Relaxed structures from a DFT study of atomic I adsorbed on Si-terminated CoSi2(111) precovered with 2.7 Me-amd per nm²

They can include metastable forms and reference structures, such as a clean host or a free molecule. Learned potentials proposed many of the starting structures, and made any amorphous part.

A slab (C16Co48H36IN8Si96), relaxed in rev-vdW-DF2 with the first 72 atoms held:
205
Lattice="13.1029 0 0 -6.5515 11.3475 0 0 0 27.5" pbc="T T F"
Si 4.368 0 6
Si 10.919 0 6
Si 1.092 1.891 6
Si 7.643 1.891 6
Si -2.184 3.783 6
Si 4.368 3.783 6
Si 1.092 5.674 6
Si 7.643 5.674 6
Si -2.184 7.565 6
Si 4.368 7.565 6
Si -5.46 9.456 6
Si 1.092 9.456 6
Co 2.184 0 6.772
Co 8.735 0 6.772
Co -1.092 1.891 6.772
Co 5.46 1.891 6.772
Co 2.184 3.783 6.772
Co 8.735 3.783 6.772
Co -1.092 5.674 6.772
Co 5.459 5.674 6.772
Co -4.368 7.565 6.772
Co 2.184 7.565 6.772
Co -1.092 9.456 6.772
Co 5.459 9.456 6.772
Si 0 0 7.544
Si 6.551 0 7.544
Si 3.276 1.891 7.544
Si 9.827 1.891 7.544
Si 0 3.783 7.544
Si 6.551 3.783 7.544
Si -3.276 5.674 7.544
Si 3.276 5.674 7.544
Si 0 7.565 7.544
Si 6.551 7.565 7.544
Si -3.276 9.456 7.544
Si 3.276 9.456 7.544
Si 2.184 0 9.088
Si 8.735 0 9.088
Si -1.092 1.891 9.088
Si 5.46 1.891 9.088
Si 2.184 3.783 9.088
Si 8.735 3.783 9.088
Si -1.092 5.674 9.088
Si 5.459 5.674 9.088
Si -4.368 7.565 9.088
Si 2.184 7.565 9.088
Si -1.092 9.456 9.088
Si 5.459 9.456 9.088
Co 0 0 9.861
Co 6.551 0 9.861
Co 3.276 1.891 9.861
Co 9.827 1.891 9.861
Co 0 3.783 9.861
Co 6.551 3.783 9.861
Co -3.276 5.674 9.861
Co 3.276 5.674 9.861
Co 0 7.565 9.861
Co 6.551 7.565 9.861
Co -3.276 9.456 9.861
Co 3.276 9.456 9.861
Si 4.368 0 10.633
Si 10.919 0 10.633
Si 1.092 1.891 10.633
Si 7.643 1.891 10.633
Si -2.184 3.783 10.633
Si 4.368 3.783 10.633
Si 1.092 5.674 10.633
Si 7.643 5.674 10.633
Si -2.184 7.565 10.633
Si 4.368 7.565 10.633
Si -5.46 9.456 10.633
Si 1.092 9.456 10.633
Si 0.017 0.016 12.174
Si 6.562 0.005 12.174
Si 3.304 1.9 12.184
Si 9.811 1.901 12.164
Si -0.021 3.779 12.17
Si 6.522 3.799 12.182
Si 3.277 5.672 12.17
Si 9.799 5.705 12.187
Si 6.547 7.543 12.173
Si 0.009 7.554 12.179
Si 3.264 9.437 12.18
Si -3.264 9.463 12.172
Co 10.916 0.006 12.901
Co 7.637 1.914 12.931
Co 10.88 3.803 12.93
Co 1.098 5.639 12.928
Co 7.643 9.439 12.902
Co 1.115 1.921 12.959
Co 4.351 3.821 13.01
Co 7.612 5.66 12.997
Co 4.379 7.536 12.968
Co -2.167 7.599 12.957
Co 1.068 9.452 12.975
Co -2.163 11.33 12.976
Si 12.001 1.901 13.618
Si 5.458 9.459 13.632
Si -4.367 11.343 13.637
Si 8.739 0.01 13.651
Si 5.46 1.897 13.669
Si -1.1 5.678 13.662
Si 2.182 7.555 13.654
Si 8.73 7.56 13.692
Si 2.187 3.783 13.788
Si 8.714 3.788 13.756
Si 5.458 5.68 13.838
Si -1.076 9.465 13.816
Si 10.933 0.009 15.209
Si 7.658 1.893 15.23
Si 10.859 3.777 15.204
Si 1.09 5.639 15.198
Si -2.153 7.622 15.248
Si 7.64 9.439 15.19
Si 1.156 1.905 15.27
Si 4.334 3.797 15.319
Si 7.618 5.678 15.306
Si 4.411 7.597 15.283
Si 1.082 9.505 15.31
Si -2.135 11.287 15.307
Co 8.769 0.032 15.922
Co -1.05 1.896 15.877
Co 5.439 1.878 15.938
Co 2.186 7.585 15.927
Co 5.465 9.491 15.905
Co -4.34 11.317 15.899
Co -1.089 5.67 15.965
Co -4.347 7.532 15.992
Co 8.709 3.775 16.147
Co 2.183 3.823 16.309
Co 5.47 5.694 16.364
Co -1.07 9.448 16.367
Si -0.11 3.77 16.539
Si 3.228 5.786 16.549
Si 0.027 0.003 16.564
Si 9.872 1.871 16.638
Si 6.514 3.667 16.586
Si -3.198 5.697 16.646
Si 0.062 7.479 16.554
Si -3.387 9.441 16.627
Si 6.614 0.071 16.734
Si 3.277 1.838 16.698
Si 6.58 7.676 16.719
Si 3.291 9.495 16.715
N 9.264 4.448 18.04
N 1.797 3.801 18.314
H 1.152 5.804 18.339
H 7.725 5.823 18.257
N 10.303 2.384 18.4
H 4.443 3.822 18.416
N 5.287 5.738 18.394
H -2.164 7.562 18.394
N -1.033 9.332 18.392
N 2.907 1.786 18.498
N 6.397 7.746 18.531
H 7.521 1.866 18.606
H 7.542 9.483 18.577
N 0.069 11.344 18.551
H -2.605 11.344 18.655
H 10.981 0.447 18.787
C 10.075 3.611 18.806
C 8.318 5.178 18.905
C 1.246 4.958 19.031
C 2.165 2.76 19.054
C 4.773 4.585 19.127
C 5.729 6.748 19.137
C -1.625 8.2 19.105
C -0.44 10.251 19.148
C 11.065 1.448 19.231
C 3.339 0.647 19.293
C 7.253 1.064 19.309
H -0.971 1.722 19.261
C 6.979 8.851 19.279
H 7.66 4.466 19.432
H 0.242 4.764 19.441
I 3.029 9.13 19.418
H 8.828 5.825 19.639
H -0.852 7.582 19.601
H 2.484 0.046 19.652
H 8.173 0.712 19.806
H 5.554 4.126 19.764
H 3.924 4.853 19.777
H 6.198 9.471 19.751
H 1.908 5.282 19.853
H -2.351 8.534 19.871
H -2.271 5.204 20.025
H 7.686 8.49 20.048
H 6.566 1.495 20.06
C 10.652 4.123 20.095
H 3.946 0.964 20.158
H 10.652 1.41 20.251
H -1.502 3.62 20.317
C 1.816 2.64 20.515
C 5.582 6.736 20.634
C -0.383 10.103 20.644
H 1.456 1.626 20.738
H 1.046 3.356 20.815
H 9.975 3.942 20.947
H 4.548 6.494 20.916
H 0.02 9.117 20.911
H 2.704 2.813 21.146
H 6.24 5.969 21.08
H 5.827 7.707 21.072
H -1.393 10.183 21.081
H 0.258 10.86 21.103

A slab (C16Co48H36IN8Si96), relaxed in rev-vdW-DF2 with the first 72 atoms held:
205
Lattice="13.1029 0 0 -6.5515 11.3475 0 0 0 27.5" pbc="T T F"
Si 4.368 0 6
Si 10.919 0 6
Si 1.092 1.891 6
Si 7.643 1.891 6
Si -2.184 3.783 6
Si 4.368 3.783 6
Si 1.092 5.674 6
Si 7.643 5.674 6
Si -2.184 7.565 6
Si 4.368 7.565 6
Si -5.46 9.456 6
Si 1.092 9.456 6
Co 2.184 0 6.772
Co 8.735 0 6.772
Co -1.092 1.891 6.772
Co 5.46 1.891 6.772
Co 2.184 3.783 6.772
Co 8.735 3.783 6.772
Co -1.092 5.674 6.772
Co 5.459 5.674 6.772
Co -4.368 7.565 6.772
Co 2.184 7.565 6.772
Co -1.092 9.456 6.772
Co 5.459 9.456 6.772
Si 0 0 7.544
Si 6.551 0 7.544
Si 3.276 1.891 7.544
Si 9.827 1.891 7.544
Si 0 3.783 7.544
Si 6.551 3.783 7.544
Si -3.276 5.674 7.544
Si 3.276 5.674 7.544
Si 0 7.565 7.544
Si 6.551 7.565 7.544
Si -3.276 9.456 7.544
Si 3.276 9.456 7.544
Si 2.184 0 9.088
Si 8.735 0 9.088
Si -1.092 1.891 9.088
Si 5.46 1.891 9.088
Si 2.184 3.783 9.088
Si 8.735 3.783 9.088
Si -1.092 5.674 9.088
Si 5.459 5.674 9.088
Si -4.368 7.565 9.088
Si 2.184 7.565 9.088
Si -1.092 9.456 9.088
Si 5.459 9.456 9.088
Co 0 0 9.861
Co 6.551 0 9.861
Co 3.276 1.891 9.861
Co 9.827 1.891 9.861
Co 0 3.783 9.861
Co 6.551 3.783 9.861
Co -3.276 5.674 9.861
Co 3.276 5.674 9.861
Co 0 7.565 9.861
Co 6.551 7.565 9.861
Co -3.276 9.456 9.861
Co 3.276 9.456 9.861
Si 4.368 0 10.633
Si 10.919 0 10.633
Si 1.092 1.891 10.633
Si 7.643 1.891 10.633
Si -2.184 3.783 10.633
Si 4.368 3.783 10.633
Si 1.092 5.674 10.633
Si 7.643 5.674 10.633
Si -2.184 7.565 10.633
Si 4.368 7.565 10.633
Si -5.46 9.456 10.633
Si 1.092 9.456 10.633
Si 3.281 1.907 12.186
Si 9.845 1.922 12.163
Si -0.001 3.751 12.185
Si 6.544 3.803 12.17
Si 3.251 5.684 12.182
Si 9.818 5.683 12.181
Si -0.016 7.548 12.173
Si 6.562 7.585 12.18
Si -3.26 9.438 12.182
Si 3.294 9.433 12.165
Si -6.533 11.342 12.171
Si -0.039 11.336 12.165
Co 10.937 0.011 12.899
Co 7.632 1.895 12.887
Co 1.044 5.655 12.943
Co 1.083 9.438 12.895
Co 4.33 0 12.989
Co 1.106 1.854 12.967
Co -2.168 3.813 12.995
Co 4.376 3.827 12.95
Co 7.619 5.68 12.975
Co 4.385 7.54 12.987
Co -2.163 7.555 13
Co -5.437 9.481 12.978
Si 8.733 0.001 13.532
Si 5.461 1.9 13.644
Si 8.727 3.778 13.64
Si 2.174 7.552 13.649
Si 12.005 1.892 13.708
Si 2.177 3.778 13.682
Si -4.365 7.567 13.663
Si -1.083 9.468 13.714
Si 5.467 9.462 13.658
Si -1.105 5.683 13.829
Si 5.471 5.683 13.818
Si -4.366 11.338 13.834
Si 10.932 0.001 15.192
Si 7.657 1.838 15.173
Si 4.388 3.819 15.235
Si 1.036 5.666 15.235
Si 1.137 9.431 15.185
Si 1.08 1.83 15.263
Si -2.178 3.841 15.325
Si 7.616 5.689 15.309
Si 4.425 7.534 15.326
Si -2.119 7.578 15.335
Si -5.419 9.487 15.316
Si -2.234 11.327 15.318
Co 2.228 11.286 15.758
Co 5.448 1.866 15.916
Co 8.723 3.755 15.899
Co 2.214 7.527 15.921
Co -4.328 7.57 15.919
Co 5.481 9.462 15.923
Co 11.947 1.911 16.023
Co 2.168 3.763 15.976
Co -1.011 9.538 16.019
Co 5.475 5.633 16.339
Co -1.056 5.719 16.347
Co 2.15 0.006 16.372
Si 3.337 1.971 16.581
Si 6.616 3.646 16.566
Si 0.031 3.692 16.608
Si 3.183 5.654 16.577
Si 0.103 7.71 16.645
Si 12.946 0.007 16.65
Si 9.698 1.791 16.704
Si 9.782 5.653 16.7
Si 6.599 7.604 16.715
Si -3.22 9.421 16.731
Si 3.28 9.462 16.665
Si 6.764 0.108 16.757
N 2.222 0.16 18.394
H 1.093 1.935 18.389
H 4.388 3.702 18.355
N -0.945 5.529 18.363
N 5.284 5.607 18.357
H 1.153 5.698 18.365
N 7.113 0.693 18.524
N 9.344 1.556 18.532
N 9.864 5.377 18.512
N 6.37 7.628 18.523
H 7.795 5.221 18.571
H -2.011 7.811 18.594
H 7.281 9.486 18.591
N -3.124 9.556 18.551
H 5.054 0.445 18.673
H 11.255 2.377 18.727
C 8.244 1.077 19.15
C 1.549 1.246 19.109
C 4.695 4.474 19.071
C -2.031 5.37 19.111
C 0.327 5.648 19.083
C 5.707 6.614 19.111
C -3.697 10.617 19.149
C 8.636 5.22 19.276
C -2.429 8.529 19.308
C 6.84 8.768 19.292
C 5.917 0.498 19.351
C 10.506 1.89 19.369
I 2.955 9.197 19.361
H 2.251 1.833 19.73
H 0.513 4.782 19.743
H 3.801 4.768 19.651
H 0.364 6.572 19.691
H 0.743 0.86 19.761
H 10.968 0.976 19.784
H 5.425 4.014 19.766
H 8.605 4.257 19.815
H 6.006 9.276 19.806
H -1.583 8.936 19.888
H -0.586 10.908 19.932
H 5.751 1.346 20.035
H 8.488 6.045 19.995
H -3.113 7.991 19.99
H 7.611 8.474 20.027
H 10.238 2.572 20.19
C -1.919 5.244 20.608
C 5.501 6.6 20.601
C -3.644 10.77 20.646
C 8.252 1.061 20.662
H 4.431 6.494 20.832
H 3.368 0.384 20.922
H -1.275 4.394 20.879
H 9.238 0.783 21.045
H -1.447 6.144 21.033
H 7.535 0.34 21.059
H 7.997 2.061 21.061
H -2.892 5.106 21.088
H 6.025 5.743 21.056
H 5.855 7.518 21.076
H -3.075 9.967 21.124
H -4.66 10.774 21.07

A slab (C16Co48H36IN8Si96), relaxed in rev-vdW-DF2 with the first 72 atoms held:
205
Lattice="13.1029 0 0 -6.5515 11.3475 0 0 0 27.5" pbc="T T F"
Si 4.368 0 6
Si 10.919 0 6
Si 1.092 1.891 6
Si 7.643 1.891 6
Si -2.184 3.783 6
Si 4.368 3.783 6
Si 1.092 5.674 6
Si 7.643 5.674 6
Si -2.184 7.565 6
Si 4.368 7.565 6
Si -5.46 9.456 6
Si 1.092 9.456 6
Co 2.184 0 6.772
Co 8.735 0 6.772
Co -1.092 1.891 6.772
Co 5.46 1.891 6.772
Co 2.184 3.783 6.772
Co 8.735 3.783 6.772
Co -1.092 5.674 6.772
Co 5.459 5.674 6.772
Co -4.368 7.565 6.772
Co 2.184 7.565 6.772
Co -1.092 9.456 6.772
Co 5.459 9.456 6.772
Si 0 0 7.544
Si 6.551 0 7.544
Si 3.276 1.891 7.544
Si 9.827 1.891 7.544
Si 0 3.783 7.544
Si 6.551 3.783 7.544
Si -3.276 5.674 7.544
Si 3.276 5.674 7.544
Si 0 7.565 7.544
Si 6.551 7.565 7.544
Si -3.276 9.456 7.544
Si 3.276 9.456 7.544
Si 2.184 0 9.088
Si 8.735 0 9.088
Si -1.092 1.891 9.088
Si 5.46 1.891 9.088
Si 2.184 3.783 9.088
Si 8.735 3.783 9.088
Si -1.092 5.674 9.088
Si 5.459 5.674 9.088
Si -4.368 7.565 9.088
Si 2.184 7.565 9.088
Si -1.092 9.456 9.088
Si 5.459 9.456 9.088
Co 0 0 9.861
Co 6.551 0 9.861
Co 3.276 1.891 9.861
Co 9.827 1.891 9.861
Co 0 3.783 9.861
Co 6.551 3.783 9.861
Co -3.276 5.674 9.861
Co 3.276 5.674 9.861
Co 0 7.565 9.861
Co 6.551 7.565 9.861
Co -3.276 9.456 9.861
Co 3.276 9.456 9.861
Si 4.368 0 10.633
Si 10.919 0 10.633
Si 1.092 1.891 10.633
Si 7.643 1.891 10.633
Si -2.184 3.783 10.633
Si 4.368 3.783 10.633
Si 1.092 5.674 10.633
Si 7.643 5.674 10.633
Si -2.184 7.565 10.633
Si 4.368 7.565 10.633
Si -5.46 9.456 10.633
Si 1.092 9.456 10.633
Si 3.255 1.88 12.175
Si 9.819 1.889 12.171
Si 0.009 3.802 12.178
Si 6.566 3.811 12.175
Si -3.265 5.662 12.179
Si 3.29 5.659 12.17
Si -0.019 7.575 12.17
Si 6.54 7.57 12.178
Si -3.278 9.461 12.174
Si 3.296 9.466 12.172
Si -6.542 11.331 12.178
Si 0.008 11.324 12.178
Co 4.375 0 12.945
Co 7.619 1.901 12.921
Co 4.388 3.756 12.934
Co 10.929 3.751 12.946
Co 1.116 5.716 12.943
Co 4.35 7.557 12.934
Co 10.935 0.026 12.971
Co 1.059 1.897 12.964
Co 7.666 5.71 12.959
Co -2.213 7.566 12.971
Co 1.121 9.425 12.967
Co 7.649 9.434 12.969
Si 8.732 0.007 13.627
Si 2.187 3.787 13.636
Si -1.085 5.673 13.641
Si 2.182 0.002 13.664
Si 5.457 1.871 13.739
Si 8.73 3.783 13.69
Si 5.458 5.67 13.677
Si -1.083 9.45 13.665
Si 5.454 9.455 13.679
Si -1.09 1.892 13.8
Si -4.368 7.585 13.814
Si 2.205 7.573 13.782
Si 7.594 1.91 15.199
Si 4.389 3.701 15.213
Si 10.92 3.754 15.229
Si 7.661 5.732 15.247
Si 1.098 5.752 15.235
Si 4.349 7.557 15.22
Si 10.973 0.032 15.292
Si 1.029 1.877 15.294
Si -2.252 7.584 15.3
Si -5.431 9.445 15.301
Si 1.159 9.39 15.287
Si -2.171 11.343 15.259
Co 2.186 0.017 15.929
Co 8.745 0.027 15.879
Co 2.151 3.79 15.899
Co -1.121 5.688 15.903
Co -1.068 9.416 15.933
Co 8.687 3.796 16.01
Co 5.448 5.635 15.977
Co 5.459 9.441 15.958
Co 5.476 1.843 16.142
Co -1.103 1.929 16.325
Co 2.271 7.574 16.291
Co 8.719 7.583 16.363
Si 9.728 1.906 16.534
Si 3.305 5.551 16.522
Si 0.036 11.24 16.538
Si 3.25 1.899 16.645
Si 0.045 3.911 16.565
Si -3.233 5.599 16.587
Si 6.44 7.553 16.579
Si 6.534 3.829 16.684
Si 0.005 7.544 16.703
Si -3.232 9.531 16.726
Si 3.32 9.586 16.733
Si 6.57 11.31 16.744
N 5.847 2.562 18.056
H 7.804 1.792 18.248
H -2.221 3.89 18.318
N 2.498 7.138 18.272
H 4.55 7.587 18.348
N 11.878 2.038 18.352
N 3.535 2.483 18.418
H 7.621 5.694 18.382
N 8.704 7.495 18.397
N 0.198 7.197 18.493
N 12.938 0.008 18.558
N -3.204 9.453 18.553
H -2.095 11.206 18.573
H -1.863 7.204 18.651
H 7.075 9.405 18.663
H 1.514 2.159 18.776
C 4.73 2.833 18.842
C 6.957 2.041 18.896
C 11.265 3.167 19.047
C 1.413 7.004 19.031
C 3.783 7.133 18.989
C 12.342 1.07 19.13
C 8.029 6.408 19.108
H 4.122 6.108 19.22
C -3.816 8.416 19.156
C 2.356 2.663 19.268
C -0.999 7.047 19.303
C -2.518 10.497 19.298
H 6.641 1.124 19.419
H 2.093 3.727 19.375
C 6.758 10.197 19.352
I 2.773 10.419 19.354
H 7.311 2.786 19.629
H 10.417 2.843 19.678
H -1.107 3.696 19.689
H -1.094 6.03 19.722
H 7.187 6.784 19.722
H 8.722 5.852 19.767
H 3.729 7.727 19.912
H 5.894 9.815 19.924
H -1.679 10.1 19.896
H -5.515 10.424 20.041
H -3.207 11.054 19.959
H 5.775 4.175 20.148
H -1.022 7.782 20.125
C 4.913 3.494 20.18
H 2.519 2.212 20.261
H 4.022 4.069 20.458
C 1.521 6.674 20.497
C 12.252 1.175 20.629
H 2.403 6.056 20.702
C -3.837 8.305 20.658
H 11.197 1.188 20.945
H 0.633 6.143 20.858
H -0.388 2.112 20.976
H 5.097 2.753 20.977
H -3.354 7.371 20.985
H 8.231 8.271 21.03
H 12.744 0.338 21.132
H 1.624 7.606 21.079
H -3.324 9.143 21.14

A slab (C16Co48H36IN8Si96), relaxed in rev-vdW-DF2 with the first 72 atoms held:
205
Lattice="13.1029 0 0 -6.5515 11.3475 0 0 0 27.5" pbc="T T F"
Si 4.368 0 6
Si 10.919 0 6
Si 1.092 1.891 6
Si 7.643 1.891 6
Si -2.184 3.783 6
Si 4.368 3.783 6
Si 1.092 5.674 6
Si 7.643 5.674 6
Si -2.184 7.565 6
Si 4.368 7.565 6
Si -5.46 9.456 6
Si 1.092 9.456 6
Co 2.184 0 6.772
Co 8.735 0 6.772
Co -1.092 1.891 6.772
Co 5.46 1.891 6.772
Co 2.184 3.783 6.772
Co 8.735 3.783 6.772
Co -1.092 5.674 6.772
Co 5.459 5.674 6.772
Co -4.368 7.565 6.772
Co 2.184 7.565 6.772
Co -1.092 9.456 6.772
Co 5.459 9.456 6.772
Si 0 0 7.544
Si 6.551 0 7.544
Si 3.276 1.891 7.544
Si 9.827 1.891 7.544
Si 0 3.783 7.544
Si 6.551 3.783 7.544
Si -3.276 5.674 7.544
Si 3.276 5.674 7.544
Si 0 7.565 7.544
Si 6.551 7.565 7.544
Si -3.276 9.456 7.544
Si 3.276 9.456 7.544
Si 2.184 0 9.088
Si 8.735 0 9.088
Si -1.092 1.891 9.088
Si 5.46 1.891 9.088
Si 2.184 3.783 9.088
Si 8.735 3.783 9.088
Si -1.092 5.674 9.088
Si 5.459 5.674 9.088
Si -4.368 7.565 9.088
Si 2.184 7.565 9.088
Si -1.092 9.456 9.088
Si 5.459 9.456 9.088
Co 0 0 9.861
Co 6.551 0 9.861
Co 3.276 1.891 9.861
Co 9.827 1.891 9.861
Co 0 3.783 9.861
Co 6.551 3.783 9.861
Co -3.276 5.674 9.861
Co 3.276 5.674 9.861
Co 0 7.565 9.861
Co 6.551 7.565 9.861
Co -3.276 9.456 9.861
Co 3.276 9.456 9.861
Si 4.368 0 10.633
Si 10.919 0 10.633
Si 1.092 1.891 10.633
Si 7.643 1.891 10.633
Si -2.184 3.783 10.633
Si 4.368 3.783 10.633
Si 1.092 5.674 10.633
Si 7.643 5.674 10.633
Si -2.184 7.565 10.633
Si 4.368 7.565 10.633
Si -5.46 9.456 10.633
Si 1.092 9.456 10.633
Si 0.008 0.028 12.183
Si 3.306 1.878 12.184
Si 9.837 1.859 12.166
Si 0.018 3.789 12.172
Si 6.513 3.779 12.163
Si -3.25 5.699 12.165
Si 3.27 5.685 12.182
Si 0.004 7.541 12.181
Si 6.536 7.58 12.171
Si -3.29 9.459 12.184
Si 3.251 9.453 12.181
Si -0.007 11.325 12.17
Co 1.134 1.927 12.944
Co 7.624 1.876 12.896
Co -2.169 3.777 12.898
Co 7.641 5.683 12.889
Co 7.602 9.472 12.95
Co 4.333 3.785 12.995
Co 1.087 5.65 12.995
Co -2.168 7.596 12.989
Co 4.373 7.587 12.981
Co 1.057 9.446 12.974
Co -2.159 11.318 12.967
Co 4.384 11.317 12.987
Si 8.731 3.781 13.532
Si -1.075 1.892 13.649
Si 5.467 5.677 13.646
Si 8.725 7.568 13.642
Si 2.192 0.006 13.682
Si 5.463 1.899 13.707
Si -1.109 5.671 13.713
Si 2.177 7.561 13.664
Si 2.176 11.339 13.654
Si 2.184 3.802 13.83
Si -1.085 9.449 13.831
Si 5.448 9.448 13.819
Si 1.132 1.938 15.237
Si 7.637 1.882 15.188
Si 10.924 3.73 15.191
Si 7.684 5.633 15.175
Si 7.605 9.457 15.234
Si 4.315 3.809 15.325
Si 1.054 5.629 15.331
Si -2.138 7.595 15.317
Si 4.372 7.593 15.313
Si 1.046 9.439 15.311
Si -2.122 11.329 15.261
Si 4.371 11.284 15.326
Co 8.771 3.713 15.758
Co 12.035 1.844 15.921
Co 5.492 5.67 15.905
Co 2.163 7.539 15.921
Co -4.339 7.562 15.913
Co 2.173 11.334 15.922
Co 2.213 0.005 15.976
Co 5.477 1.957 16.022
Co -1.196 5.644 16.017
Co 2.131 3.777 16.35
Co 5.491 9.423 16.335
Co -1.077 9.489 16.371
Si 0.069 0.069 16.576
Si 6.629 0.143 16.647
Si 3.343 1.821 16.611
Si -0.169 3.766 16.646
Si 6.641 7.441 16.568
Si -3.371 9.443 16.578
Si 9.83 1.892 16.664
Si 6.708 3.847 16.704
Si 3.319 5.707 16.703
Si 0.007 7.501 16.732
Si 3.224 9.436 16.713
Si 9.635 5.546 16.754
H 4.34 0.027 18.387
H 1.043 1.852 18.367
N 2.239 3.585 18.365
H -5.397 9.402 18.354
N -1.244 9.506 18.393
N 5.609 9.579 18.354
N 7.09 4.035 18.53
N 3.516 5.497 18.514
N 8.951 5.539 18.521
N 3.316 9.65 18.52
H 0.792 5.646 18.596
H 4.679 7.214 18.573
N -0.159 7.484 18.552
H 1.251 9.784 18.588
H 5.429 2.784 18.727
H -2.911 7.2 18.665
C 1.502 2.542 19.085
C 2.92 4.445 19.112
C 8.053 4.752 19.148
C -0.788 8.514 19.149
C 6.884 9.52 19.07
C 4.524 9.718 19.108
C -1.849 10.632 19.107
C 0.383 6.37 19.31
C -3.388 6.481 19.345
C 4.265 6.482 19.277
C 2.092 9.811 19.289
I 10.215 2.042 19.362
C 6.223 3.193 19.368
H 2.159 1.945 19.742
H 0.685 2.971 19.694
H -2.711 10.318 19.723
H -6.027 10.438 19.653
H 6.787 2.338 19.785
H 5.118 6.029 19.813
H 6.916 8.655 19.761
H 2.067 10.788 19.801
H -1.113 11.134 19.765
H -0.393 5.844 19.893
H -2.6 5.974 19.928
H 1.193 6.692 19.988
H 3.626 7.018 20.001
H -4.04 7.05 20.027
H 1.964 8.997 20.025
H 5.764 3.765 20.188
C 2.976 4.284 20.609
C -0.943 8.548 20.647
C 4.64 9.893 20.598
C 8.061 4.739 20.66
H 5.266 10.767 20.827
H 3.388 3.3 20.879
H -2.005 8.634 20.924
H 7.822 3.743 21.043
H 1.961 4.328 21.037
H 9.039 5.015 21.06
H 3.585 5.056 21.088
H 7.311 5.449 21.056
H -0.533 7.654 21.126
H 5.12 9.011 21.054
H -0.435 9.43 21.067
H 3.668 10.045 21.072
